{"formula": "monoclinic Cr₄Mo₃N₈Zr", "sg": "Cm, monoclinic", "xc": "PET-OMat-S (machine-learned potential)", "energy of formation [eV per atom]": -0.60}
{"formula": "Pt6InSb", "sg": "P4/mmm", "xc": "TPSS", "remark": "doubtful: it includes the strain energy of another functional's geometry", "energy of formation [eV per atom]": -0.32}
{"formula": "Tb2CoAl", "sg": "P63cm", "xc": "DFT-PBE", "energy of formation [eV per atom]": -0.31}
{"formula": "α-PbO2-type O₂Sn", "sg": "Pbcn, orthorhombic", "xc": "DFT (r2SCAN)", "remark": "doubtful: it includes the strain energy of another functional's geometry", "energy of formation [eV per atom]": -1.94, "measured": "O2Sn (tetragonal, P42/mnm): formation enthalpy = -580.7 kJ/mol (298 K)"}
{"formula": "monoclinic AlAs₃Ga₃Sb", "sg": "Cm, monoclinic", "xc": "AM05", "energy of formation [eV per atom]": -0.29}
{"formula": "trigonal Ca₃I₈Sn", "sg": "P3m1, trigonal", "xc": "MACE-MPA-0 (machine-learned potential)", "remark": "doubtful: it includes the strain energy of another functional's geometry", "energy of formation [eV per atom]": -1.51}
{"formula": "orthorhombic Nb₂P₃Ta", "sg": "Immm, orthorhombic", "xc": "PET-MAD-S 1.6 (machine-learned potential)", "energy of formation [eV per atom]": -0.65}
{"formula": "orthorhombic Al₄AsSb₃", "sg": "Amm2, orthorhombic", "xc": "DFT-PBEsol", "energy of formation [eV per atom]": -0.18}